r2SCAN+rVV10//rev-vdW-DF2 predicts that AlCl2 adsorbed on Rh(111) precovered with 9.9 AlCl per nm² (1.01 nm² cell) (remark: the same calculation in rev-vdW-DF2 missed its lab check on clean surfaces; an adsorbed state may be short-lived; the slab's lower magnetic state isn't used; it binds differently on the clean surface) has a change in adsorption energy from the clean surface (positive if weaker) of 1.68 eV.
RPBE//rev-vdW-DF2 gives HCOOH(ads) on Mo(110) with an initial EtCp coverage of 2.3 per nm² (lateral cell area: 1.75 nm²) (remark: the same calculation in rev-vdW-DF2 missed its lab check on clean surfaces; the clean surface's cell may differ in width) a change in adsorption energy from the clean surface (positive if weaker) of 0.25 eV.
r2SCAN+rVV10//rev-vdW-DF2 predicts that SiH2I on Ni/Si-terminated NiSi(111) + 1.3 iPr-amd/nm² precoverage (1.54 nm² cell, iPr-amd: N,N'-diisopropylacetamidinate) (remark: the same calculation in rev-vdW-DF2 missed its lab check on clean surfaces; the clean surface's cell may differ in width) has a change in adsorption energy from the clean surface (positive if weaker) of 0.13 eV.
rev-vdW-DF2 gives IrCl(CO)3 adsorbed on Ir(111) precovered with 6.8 Cl per nm² (1.03 nm² cell) (remark: this method missed its lab check on clean surfaces; it may split as it lands) a change in adsorption energy from the clean surface (positive if weaker) of 1.61 eV.